DFT results

## SrRuTeO6 in P312, #149, neutral tellurium self-interstitial, 27-atom cell, from the pure elements
DFT (r2SCAN) results
E_f: 4.10 eV

## Y6Ge2Se3S in P-1, #2, neutral selenium vacancy (site 2 of 2), 36-atom cell, from the pure elements
MACE-MPA-0 (machine-learned potential) results
E_f: 4.24 eV

## InAl3B2P6 in P1, neutral Al vacancy (site 2 of 3), 24-atom cell, from the pure elements
hybrid DFT (HSE06) results
remark: doubtful: it includes the strain energy of another functional's geometry
E_f: 3.39 eV

## Nb6InS8 in P3, #143, neutral indium on the sulfur site (site 4 of 4), 30-atom cell, from the pure elements
PET-OMAD-S (machine-learned potential) results
E_f: 3.14 eV

## Sn2Ge3SiN8 in R3m, #160, neutral hydrogen interstitial, 28-atom cell, from the pure elements
DFT (PBEsol) results
E_f: 1.21 eV

## NbReS2Te2 in Imm2, #44, neutral tellurium on the sulfur site (next to 1 Nb and 2 Re), 36-atom cell, from the pure elements
hybrid DFT (HSE06) results
remark: doubtful: it includes the strain energy of another functional's geometry
E_f: 1.08 eV

## AuCu2Sn3 in P-3m1, #164, neutral tin vacancy (site 1 of 3), 36-atom cell, from the pure elements
DFT (r2SCAN) results
E_f: 1.56 eV

## Ba3Pt7Pd2 in C2/m, #12, neutral barium self-interstitial, 36-atom cell, from the pure elements
hybrid DFT (HSE06) results
remark: doubtful: it includes the strain energy of another functional's geometry
E_f: 3.12 eV

## NbIr7 in Fm-3m, #225, neutral iridium vacancy (next to 12 Ir), 32-atom cell, Ir-rich
DFT (PBEsol) results
remark: doubtful
E_f: 2.21 eV

## VMo8 in I4/mmm, #139, neutral vanadium on the molybdenum site (next to 8 Mo), 27-atom cell, Mo-rich
DFT (r2SCAN) results
E_f: 0.03 eV

## Ge6SSe4Te in P1, #1, neutral selenium vacancy (site 2 of 4), 24-atom cell, from the pure elements
hybrid DFT (HSE06) results
remark: doubtful: it includes the strain energy of another functional's geometry
E_f: 1.89 eV

## Zr5Rh2Pt in Fmmm, #69, neutral boron interstitial, 32-atom cell, from the pure elements
DFT (r2SCAN) results
E_f: -0.21 eV

## TaIrCoAl in P4mm, #99, neutral aluminum on the tantalum site, 32-atom cell, from the pure elements
DFT (r2SCAN) results
E_f: 0.13 eV

## In5Ga3As4Sb4 in P1, #1, neutral arsenic vacancy (site 3 of 4), 32-atom cell, from the pure elements
DFT (LDA) results
remark: doubtful: it includes the strain energy of another functional's geometry
E_f: 2.06 eV

## La3Sb2S in P-3m1, #164, neutral sulfur on the antimony site, 24-atom cell, from the pure elements
SCAN results
remark: doubtful: it includes the strain energy of another functional's geometry
E_f: -1.72 eV

## In6AlP7 in Cm, neutral In vacancy (site 3 of 3), 28-atom cell, from the pure elements
r²SCAN+rVV10 results
remark: doubtful: it includes the strain energy of another functional's geometry
E_f: 4.89 eV

## TaWMo3N5 in P3m1, #156, neutral tantalum on the tungsten site, 40-atom cell, from the pure elements
DFT (PBEsol) results
E_f: -2.06 eV

## Ca2InBi5 in I4/mmm, neutral In interstitial, 32-atom cell, from the pure elements
r²SCAN+D3(BJ) results
E_f: 1.46 eV

## La4Te7 in Cmm2, #35, neutral lanthanum vacancy, 33-atom cell, La-rich
DFT (LDA) results
remark: doubtful: it includes the strain energy of another functional's geometry
E_f: 5.18 eV

## SnGeSi3 in C2/m, neutral Si vacancy (next to 1 Ge and 3 Sn), 30-atom cell, from the pure elements
DFT (r2SCAN) results
remark: doubtful: it includes the strain energy of another functional's geometry
E_f: 1.34 eV

## NbV2Mo in P4/mmm, #123, neutral molybdenum vacancy, 32-atom cell, from the pure elements
DFT (PBEsol) results
E_f: 3.53 eV

## RbAg3Se2 in P-3m1, #164, neutral selenium self-interstitial, 36-atom cell, from the pure elements
r²SCAN+rVV10 results
remark: doubtful: it includes the strain energy of another functional's geometry
E_f: 0.72 eV

## Sn2HgS3 in I4/mmm, #139, neutral mercury vacancy, 30-atom cell, from the pure elements
vdW-DF-C09 results
remark: doubtful: it includes the strain energy of another functional's geometry
E_f: 0.60 eV

## Ta2NbV3N6 in P-6, #174, neutral vanadium vacancy (3-fold site), 36-atom cell, from the pure elements
DFT (r2SCAN) results
E_f: 4.27 eV

## BeO in P63/m, #176, neutral hydrogen interstitial, 36-atom cell, Be-rich
DFT (r2SCAN) results
E_f: 2.43 eV

## Ba2YAg3Bi4 in P-4m2, #115, neutral bismuth vacancy (site 1 of 3), 30-atom cell, from the pure elements
r²SCAN+SOC results
remark: doubtful: it includes the strain energy of another functional's geometry
E_f: 0.75 eV

## ordered HfSe1.5Te0.5 in Cm, #8, neutral copper interstitial, 36-atom cell, from the pure elements
r²SCAN+D3(BJ) results
E_f: 0.74 eV

## Ru3CuAl6 in Amm2, neutral Al vacancy (site 3 of 6), 30-atom cell, from the pure elements
DFT (r2SCAN) results
E_f: 2.38 eV

## ZnIn5Te8 in C2, neutral F interstitial, 28-atom cell, from the pure elements
DFT (r2SCAN) results
E_f: -4.11 eV

## Sr2Rh5Ge4 in Fmmm, #69, neutral germanium on the rhodium site (site 3 of 3), 33-atom cell, from the pure elements
hybrid DFT (HSE06) results
remark: doubtful: it includes the strain energy of another functional's geometry
E_f: 2.55 eV

## YHf2Zn6 in P6/mmm, #191, neutral zinc on the hafnium site, 27-atom cell, from the pure elements
DFT (LDA) results
remark: doubtful: it includes the strain energy of another functional's geometry
E_f: 1.75 eV

## CoSi4 in P3121, #152, neutral cobalt vacancy, 30-atom cell, Si-rich
DFT (PBEsol) results
E_f: 2.06 eV